Relaxed structures from a DFT study of O on Sb's site at the Sb core of the 90° Shockley partial in GaSb (F-43m)

They can include metastable forms and reference structures, such as a clean host or a free molecule. Learned potentials proposed many of the starting structures, and made any amorphous part.

The defect in the dipole's cell (Ga288OSb287, charge +1), relaxed in r2SCAN:
576
Lattice="21.2393 -21.3152 0.0118 23.7565 21.3152 -0.032 0 0 17.3492" pbc="T T T"
Sb 22.122 -18.208 0.013
Ga 24.597 -17.31 0.013
Sb 24.491 -14.653 0.009
Sb 16.977 -14.64 0.008
Ga 19.488 -13.749 0.012
Ga 26.957 -13.72 0.007
Sb 11.883 -11.104 0.019
Sb 19.451 -11.086 0.008
Sb 26.923 -11.079 0.005
Ga 21.962 -10.205 0.005
Sb 29.439 -7.567 -0.001
Sb 21.993 -7.544 0.006
Ga 24.501 -6.654 0.004
Ga 9.305 -6.622 0.018
Ga 16.986 -6.643 0
Sb 9.211 -3.956 0.021
Ga 4.141 -3.104 0.018
Ga 19.662 -3.106 -0.004
Sb 20.007 -0.458 -0.002
Ga 1.225 0.448 0.034
Sb 22.847 3.107 -0.006
Sb 38.35 3.056 -0.001
Sb 15.511 3.243 0
Ga 33.077 3.874 0.042
Ga 25.37 4.012 -0.011
Ga 40.848 4.016 -0.014
Ga 17.991 4.057 0.001
Sb 33.102 6.577 0.011
Sb 18.063 6.688 0.009
Sb 25.496 6.668 -0.005
Ga 28.02 7.543 -0.005
Ga 35.628 7.513 -0.01
Ga 20.546 7.565 0
Sb 13.118 10.209 -0.015
Sb 20.573 10.211 0.009
Sb 28.063 10.207 -0.003
Ga 15.614 11.03 0.041
Ga 23.059 11.109 -0.005
Ga 30.582 11.093 0.01
Sb 23.021 13.765 -0.006
Sb 30.557 13.764 -0.004
Ga 18.065 14.573 0
Ga 25.514 14.655 -0.011
Sb 25.399 17.313 -0.02
Ga 20.369 18.179 -0.026
Ga 31.939 -6.724 0.079
Sb 3.768 -0.447 0.097
Ga 8.597 0.431 0.079
Sb 15.608 13.661 0.106
Ga 34.484 -3.304 0.232
Ga 14.943 0.682 0.34
Sb 34.983 -0.717 0.69
Ga 12.655 0.667 1.339
Sb 37.618 -0.662 1.921
Sb 13.232 -3.858 2.004
Sb 11.875 3.159 2.023
Ga 13.178 -6.549 2.095
Sb 28.312 -4.027 2.142
Ga 30.791 -3.151 2.135
Ga 23.438 -3.096 2.125
Ga 15.863 -3.038 2.143
Sb 31.108 -0.503 2.09
Sb 23.73 -0.445 2.136
Ga 26.275 0.455 2.072
Ga 42.506 0.469 2.135
Sb 26.636 3.099 2.135
Ga 29.212 3.94 2.125
Ga 7.029 4.051 2.123
Ga 14.281 4.16 2.133
Sb 29.301 6.62 2.143
Ga 9.415 7.585 2.102
Sb 21.631 17.287 2.146
Ga 24.104 18.191 2.145
Sb 18.387 -18.195 2.176
Ga 20.879 -17.295 2.181
Sb 20.754 -14.643 2.177
Sb 28.188 -14.626 2.157
Ga 15.662 -13.795 2.178
Ga 23.247 -13.759 2.174
Sb 15.657 -11.106 2.17
Sb 23.203 -11.103 2.172
Sb 30.627 -11.104 2.154
Ga 33.128 -10.302 2.181
Ga 10.626 -10.167 2.191
Ga 18.182 -10.206 2.179
Ga 25.691 -10.207 2.174
Sb 33.125 -7.681 2.218
Sb 25.72 -7.555 2.17
Sb 10.638 -7.468 2.18
Sb 18.218 -7.532 2.185
Ga 20.747 -6.657 2.174
Ga 28.214 -6.683 2.16
Sb 5.446 -3.97 2.199
Sb 20.899 -3.994 2.163
Ga 38.012 -3.273 2.182
Ga 7.957 -3.022 2.233
Sb 16.407 -0.419 2.246
Ga 18.899 0.45 2.199
Sb 4.594 3.098 2.17
Sb 19.141 3.104 2.173
Ga 36.94 3.857 2.162
Ga 21.636 4.004 2.167
Sb 36.889 6.565 2.153
Sb 21.757 6.659 2.17
Sb 14.344 6.772 2.171
Ga 31.845 7.49 2.192
Ga 16.845 7.554 2.182
Ga 24.255 7.564 2.164
Sb 16.857 10.183 2.204
Sb 24.3 10.223 2.168
Sb 31.872 10.189 2.172
Ga 19.329 11.087 2.178
Ga 26.807 11.113 2.164
Sb 19.296 13.733 2.184
Sb 26.785 13.776 2.163
Ga 21.767 14.636 2.168
Ga 29.294 14.679 2.168
Sb 23.767 20.85 2.156
Ga 35.598 -6.833 2.304
Ga 5.079 0.454 2.251
Sb 34.292 3 2.276
Sb 35.581 -4.206 2.414
Sb 7.672 -0.358 2.416
Ga 33.554 0.437 2.589
Sb 12.666 -0.375 3.871
Ga 12.081 -2.972 4.226
Sb 41.225 -0.468 4.243
Ga 29.866 0.456 4.203
Ga 38.656 0.451 4.2
Ga 10.67 4.107 4.224
Sb 22.127 -18.206 4.35
Sb 16.974 -14.652 4.342
Sb 24.481 -14.659 4.344
Ga 19.486 -13.761 4.343
Ga 26.958 -13.771 4.339
Sb 19.45 -11.1 4.342
Sb 26.907 -11.125 4.338
Ga 29.387 -10.259 4.326
Ga 14.401 -10.157 4.329
Ga 21.958 -10.217 4.34
Sb 21.993 -7.557 4.337
Sb 29.382 -7.626 4.332
Sb 14.418 -7.463 4.303
Ga 24.493 -6.659 4.332
Sb 31.893 -4.241 4.273
Sb 24.611 -4.002 4.315
Ga 19.649 -3.085 4.334
Ga 27.106 -3.1 4.296
Sb 27.382 -0.451 4.282
Ga 1.242 0.455 4.328
Ga 22.537 0.454 4.345
Sb 15.424 3.121 4.286
Sb 22.866 3.103 4.326
Sb 30.437 3.064 4.335
Sb 38.322 3.094 4.317
Sb 8.204 3.227 4.326
Ga 17.916 3.984 4.338
Ga 25.392 4.005 4.307
Ga 40.847 4.003 4.306
Sb 10.655 6.735 4.256
Sb 25.514 6.668 4.32
Ga 20.517 7.535 4.339
Ga 28.042 7.547 4.311
Ga 35.635 7.507 4.332
Ga 13.126 7.598 4.349
Sb 20.554 10.188 4.345
Sb 28.091 10.224 4.322
Ga 23.041 11.093 4.339
Ga 30.615 11.134 4.333
Sb 23.009 13.75 4.34
Sb 30.622 13.826 4.327
Ga 25.499 14.639 4.331
Sb 25.362 17.295 4.326
Ga 20.409 18.197 4.323
Ga 24.603 -17.308 4.352
Sb 11.888 -11.108 4.353
Ga 31.879 -6.855 4.368
Ga 16.967 -6.604 4.352
Ga 9.389 -6.501 4.357
Sb 39.219 -4.076 4.379
Sb 17.067 -3.932 4.357
Sb 9.412 -3.79 4.36
Ga 4.097 -3.121 4.355
Sb 3.75 -0.46 4.353
Sb 19.99 -0.437 4.417
Ga 15.147 0.445 4.394
Ga 33.061 3.896 4.449
Sb 18.03 6.636 4.351
Sb 33.097 6.589 4.398
Sb 13.12 10.219 4.364
Ga 15.622 11.02 4.382
Sb 15.612 13.645 4.43
Ga 18.058 14.593 4.363
Ga 34.292 -3.296 4.556
Ga 8.786 0.66 4.692
Sb 33.807 -0.699 5.046
Ga 11.069 0.652 5.697
Sb 31.151 -0.664 6.22
Ga 30.717 -3.256 6.386
Sb 37.666 -0.508 6.431
Ga 42.488 0.453 6.42
Sb 11.816 3.145 6.376
Ga 9.426 7.573 6.445
Sb 18.361 -18.207 6.514
Ga 20.86 -17.309 6.517
Sb 20.742 -14.653 6.518
Sb 28.187 -14.614 6.523
Ga 23.238 -13.77 6.516
Ga 15.711 -13.741 6.51
Sb 15.681 -11.071 6.495
Sb 23.191 -11.113 6.513
Sb 30.631 -11.104 6.493
Ga 10.627 -10.17 6.521
Ga 18.204 -10.194 6.509
Ga 25.679 -10.224 6.503
Ga 33.115 -10.25 6.542
Sb 25.695 -7.574 6.505
Sb 10.637 -7.473 6.522
Sb 18.239 -7.531 6.504
Ga 20.765 -6.657 6.507
Ga 28.184 -6.717 6.494
Ga 13.174 -6.552 6.492
Sb 28.246 -4.072 6.473
Sb 5.423 -4.006 6.509
Sb 20.893 -4 6.5
Sb 13.224 -3.86 6.48
Ga 37.958 -3.173 6.525
Ga 23.418 -3.094 6.491
Ga 7.92 -3.05 6.507
Ga 15.822 -3.001 6.549
Sb 23.748 -0.447 6.505
Ga 26.248 0.488 6.465
Sb 4.595 3.113 6.511
Sb 19.122 3.091 6.507
Sb 26.613 3.126 6.491
Ga 14.293 4.027 6.478
Ga 21.632 3.987 6.492
Ga 29.163 4.005 6.474
Ga 37.048 3.99 6.524
Ga 7.041 4.066 6.522
Sb 21.755 6.647 6.501
Sb 14.315 6.684 6.516
Sb 29.283 6.667 6.498
Sb 36.957 6.657 6.5
Ga 16.811 7.523 6.521
Ga 24.258 7.544 6.492
Ga 31.823 7.536 6.538
Sb 24.301 10.204 6.499
Sb 31.864 10.218 6.514
Ga 19.318 11.062 6.518
Ga 26.808 11.088 6.494
Sb 19.294 13.709 6.522
Sb 26.777 13.752 6.494
Ga 21.759 14.643 6.507
Ga 29.282 14.649 6.491
Sb 21.622 17.3 6.516
Ga 24.103 18.202 6.502
Sb 23.794 20.866 6.466
Sb 33.11 -7.624 6.566
Ga 35.6 -6.816 6.597
Sb 7.333 -0.433 6.616
Ga 4.852 0.45 6.558
Ga 18.673 0.451 6.578
Sb 34.524 3.065 6.623
Sb 16.838 10.162 6.552
Sb 35.567 -4.187 6.661
Sb 16.07 -0.34 6.737
Ga 35.242 0.498 6.917
Sb 11.069 -0.411 8.204
Ga 30.113 0.467 8.477
Sb 14.449 -7.515 8.639
Sb 31.989 -4.059 8.588
Ga 27.131 -3.074 8.631
Ga 11.714 -3.004 8.551
Sb 41.379 -0.469 8.629
Sb 27.536 -0.437 8.575
Ga 38.9 0.43 8.554
Ga 22.516 0.461 8.649
Sb 30.473 3.101 8.622
Ga 10.686 4.097 8.563
Sb 10.646 6.728 8.617
Sb 22.122 -18.206 8.688
Ga 24.598 -17.308 8.687
Sb 24.491 -14.651 8.684
Sb 16.979 -14.637 8.685
Ga 19.491 -13.748 8.689
Ga 26.957 -13.717 8.679
Sb 11.885 -11.098 8.694
Sb 19.452 -11.085 8.686
Sb 26.921 -11.074 8.676
Ga 14.41 -10.193 8.667
Ga 21.964 -10.204 8.685
Ga 29.411 -10.209 8.657
Sb 29.426 -7.562 8.665
Sb 21.997 -7.543 8.686
Ga 24.507 -6.655 8.682
Ga 31.914 -6.711 8.729
Ga 9.306 -6.622 8.692
Ga 16.988 -6.643 8.674
Sb 39.125 -4.094 8.719
Sb 9.213 -3.957 8.693
Sb 17.111 -3.981 8.668
Sb 24.624 -3.992 8.675
Ga 4.144 -3.103 8.694
Ga 19.664 -3.106 8.673
Sb 20.007 -0.459 8.673
Ga 1.226 0.45 8.71
Sb 8.27 3.115 8.662
Sb 22.849 3.106 8.668
Sb 38.353 3.059 8.68
Sb 15.514 3.24 8.678
Ga 33.084 3.895 8.741
Ga 25.372 4.012 8.662
Ga 40.851 4.018 8.665
Ga 17.993 4.055 8.677
Sb 33.103 6.592 8.697
Sb 18.066 6.687 8.687
Sb 25.498 6.667 8.67
Ga 28.022 7.54 8.674
Ga 35.632 7.521 8.666
Ga 13.113 7.613 8.683
Ga 20.549 7.563 8.673
Sb 20.575 10.209 8.683
Sb 28.065 10.205 8.673
Sb 13.093 10.259 8.723
Ga 15.601 11.043 8.718
Ga 23.061 11.107 8.67
Ga 30.583 11.093 8.685
Sb 23.023 13.763 8.672
Sb 30.558 13.764 8.67
Ga 18.046 14.585 8.68
Ga 25.516 14.653 8.665
Sb 25.403 17.312 8.66
Ga 20.344 18.178 8.691
Sb 3.769 -0.446 8.776
Ga 8.598 0.433 8.755
Sb 15.583 13.676 8.759
Ga 34.477 -3.264 8.872
Ga 14.946 0.679 9.015
Sb 34.99 -0.686 9.337
Ga 12.656 0.664 10.014
Ga 30.615 -2.973 10.482
Sb 37.603 -0.651 10.597
Sb 13.231 -3.86 10.678
Sb 11.877 3.158 10.699
Sb 28.195 -14.606 10.832
Sb 15.655 -11.107 10.846
Sb 30.628 -11.07 10.83
Ga 28.235 -6.702 10.848
Ga 13.177 -6.55 10.77
Sb 28.276 -4.039 10.847
Ga 23.405 -3.09 10.842
Ga 15.861 -3.043 10.816
Sb 23.718 -0.441 10.818
Sb 31.105 -0.416 10.773
Ga 26.259 0.468 10.754
Ga 42.51 0.473 10.815
Sb 4.6 3.108 10.845
Sb 19.145 3.102 10.848
Sb 26.629 3.108 10.82
Ga 36.943 3.858 10.841
Ga 21.639 4.003 10.841
Ga 29.203 3.953 10.833
Ga 7.034 4.066 10.799
Ga 14.283 4.156 10.809
Sb 29.298 6.63 10.835
Sb 36.887 6.566 10.829
Sb 21.761 6.657 10.843
Ga 9.421 7.607 10.782
Ga 24.258 7.562 10.839
Sb 24.304 10.22 10.842
Ga 26.81 11.112 10.839
Sb 26.789 13.775 10.837
Ga 21.762 14.634 10.842
Ga 29.297 14.68 10.842
Sb 21.64 17.287 10.831
Ga 24.112 18.196 10.825
Sb 23.772 20.857 10.837
Sb 18.394 -18.191 10.853
Ga 20.885 -17.29 10.858
Sb 20.76 -14.637 10.854
Ga 15.662 -13.796 10.854
Ga 23.254 -13.751 10.851
Sb 23.213 -11.096 10.85
Ga 10.626 -10.166 10.868
Ga 18.18 -10.207 10.855
Ga 25.703 -10.2 10.854
Ga 33.084 -10.158 10.911
Sb 10.638 -7.468 10.855
Sb 18.215 -7.533 10.861
Sb 25.73 -7.548 10.855
Ga 20.744 -6.657 10.852
Sb 5.454 -3.969 10.871
Sb 20.877 -3.994 10.857
Ga 37.868 -3.27 10.924
Ga 7.963 -3.021 10.906
Sb 16.409 -0.426 10.918
Ga 18.901 0.448 10.874
Ga 5.083 0.461 10.926
Sb 14.348 6.769 10.851
Ga 31.842 7.497 10.876
Ga 16.846 7.561 10.856
Sb 16.855 10.193 10.875
Sb 31.871 10.194 10.852
Ga 19.33 11.085 10.851
Sb 19.289 13.731 10.854
Sb 33.051 -7.478 10.985
Ga 35.579 -6.821 10.952
Sb 34.296 2.985 10.971
Sb 35.375 -4.21 11.141
Sb 7.674 -0.356 11.091
Ga 33.596 0.403 11.286
Sb 12.667 -0.378 12.546
Ga 12.081 -2.974 12.901
Sb 41.218 -0.463 12.917
Ga 29.85 0.429 12.923
Ga 38.647 0.457 12.874
Ga 10.672 4.11 12.897
Sb 10.656 6.742 12.93
Sb 22.143 -18.189 13.024
Ga 24.621 -17.282 13.026
Sb 16.974 -14.651 13.017
Sb 24.509 -14.625 13.019
Ga 19.487 -13.759 13.019
Ga 26.991 -13.715 13.014
Sb 11.884 -11.113 13.029
Sb 19.451 -11.099 13.017
Sb 26.967 -11.051 13.016
Ga 14.396 -10.161 13.005
Ga 21.961 -10.216 13.016
Ga 29.465 -10.143 13.005
Sb 21.993 -7.556 13.013
Sb 14.414 -7.466 12.978
Sb 29.507 -7.462 13.033
Ga 24.495 -6.659 13.015
Ga 16.961 -6.607 13.028
Ga 9.39 -6.501 13.033
Sb 39.193 -4.086 13.042
Sb 24.625 -4.003 13.006
Sb 17.053 -3.934 13.037
Sb 9.413 -3.79 13.035
Ga 4.11 -3.117 13.027
Ga 19.629 -3.084 13.021
Ga 27.125 -3.097 13.023
Sb 3.756 -0.456 13.026
Sb 27.364 -0.45 12.962
Ga 1.251 0.469 13.003
Ga 22.532 0.459 13.029
Sb 30.435 3.042 13.031
Sb 15.431 3.108 12.953
Sb 22.862 3.107 13.005
Sb 38.326 3.098 12.994
Sb 8.206 3.232 13
Ga 17.918 3.984 13.009
Ga 25.386 4.009 12.993
Ga 40.852 4.006 12.982
Sb 18.034 6.637 13.02
Sb 25.513 6.671 13
Ga 20.521 7.533 13.01
Ga 35.63 7.5 13.01
Ga 13.122 7.616 13.012
Ga 28.038 7.555 12.997
Sb 13.116 10.246 13.025
Sb 20.56 10.184 13.014
Sb 28.09 10.229 13.001
Ga 23.045 11.092 13.011
Ga 30.613 11.139 13.011
Sb 23.011 13.747 13.009
Sb 30.622 13.829 13.003
Ga 18.048 14.583 13.032
Ga 25.502 14.64 13.002
Sb 25.378 17.296 12.995
Ga 20.388 18.202 12.986
Sb 19.986 -0.438 13.095
Ga 15.15 0.435 13.066
Ga 33.054 3.884 13.134
Sb 33.092 6.581 13.076
Ga 15.622 11.038 13.052
Sb 15.593 13.662 13.094
Ga 31.957 -6.36 13.205
Ga 33.893 -3.563 13.344
Ga 8.788 0.663 13.365
O 32.134 -4.402 13.55
Sb 33.74 -0.855 13.704
Ga 11.07 0.653 14.369
Ga 31.007 -3.542 14.913
Sb 31.128 -0.846 14.851
Sb 11.817 3.144 15.046
Sb 28.405 -4.124 15.088
Sb 37.656 -0.513 15.099
Ga 42.488 0.455 15.093
Ga 14.299 4.015 15.138
Ga 9.429 7.583 15.115
Sb 23.797 20.871 15.134
Sb 18.366 -18.205 15.186
Ga 20.864 -17.307 15.191
Sb 20.745 -14.652 15.191
Sb 28.192 -14.603 15.197
Ga 15.7 -13.755 15.184
Ga 23.241 -13.769 15.189
Sb 15.674 -11.081 15.169
Sb 23.196 -11.114 15.186
Sb 30.634 -11.088 15.17
Ga 10.625 -10.172 15.197
Ga 18.197 -10.2 15.183
Ga 25.686 -10.228 15.179
Ga 33.107 -10.223 15.188
Sb 25.688 -7.584 15.184
Sb 33.125 -7.58 15.248
Sb 10.636 -7.475 15.198
Sb 18.232 -7.536 15.178
Ga 20.758 -6.659 15.181
Ga 28.173 -6.743 15.178
Ga 13.171 -6.554 15.168
Sb 5.426 -4.004 15.185
Sb 20.889 -4.001 15.174
Sb 13.219 -3.861 15.157
Ga 37.913 -3.171 15.156
Ga 23.416 -3.099 15.173
Ga 7.922 -3.049 15.182
Ga 15.813 -3.002 15.229
Sb 23.746 -0.45 15.183
Ga 4.855 0.455 15.232
Ga 26.248 0.481 15.16
Sb 4.599 3.119 15.185
Sb 19.12 3.092 15.182
Sb 26.61 3.121 15.17
Ga 21.628 3.99 15.17
Ga 29.163 3.996 15.163
Ga 37.025 3.958 15.195
Ga 7.044 4.074 15.195
Sb 21.753 6.65 15.178
Sb 36.943 6.633 15.175
Sb 14.324 6.668 15.161
Sb 29.282 6.659 15.175
Ga 16.814 7.525 15.188
Ga 24.256 7.547 15.17
Ga 31.82 7.535 15.212
Sb 16.843 10.165 15.216
Sb 24.3 10.206 15.175
Sb 31.862 10.217 15.188
Ga 19.326 11.056 15.185
Ga 26.806 11.093 15.17
Sb 19.298 13.701 15.185
Sb 26.776 13.755 15.168
Ga 21.761 14.643 15.174
Ga 29.282 14.651 15.166
Sb 21.638 17.301 15.161
Ga 24.115 18.208 15.16
Ga 35.628 -6.83 15.306
Sb 35.515 -4.209 15.336
Sb 7.334 -0.433 15.287
Ga 18.671 0.453 15.255
Sb 34.508 2.99 15.28
Sb 16.069 -0.341 15.413
Ga 35.2 0.393 15.579
Sb 11.069 -0.41 16.878
Ga 11.712 -3.003 17.228
Sb 27.552 -0.468 17.246
Ga 30.137 0.376 17.158
Ga 38.89 0.428 17.226
Ga 10.684 4.093 17.232
Ga 14.408 -10.197 17.342
Ga 29.413 -10.209 17.342
Sb 14.448 -7.517 17.314
Sb 31.997 -4.084 17.335
Sb 39.164 -4.105 17.317
Sb 17.11 -3.981 17.344
Sb 24.69 -3.998 17.306
Ga 27.234 -3.113 17.267
Sb 41.374 -0.469 17.296
Ga 22.516 0.462 17.326
Sb 30.482 3.035 17.271
Sb 8.268 3.111 17.333
Sb 10.646 6.722 17.284
Ga 13.125 7.576 17.322
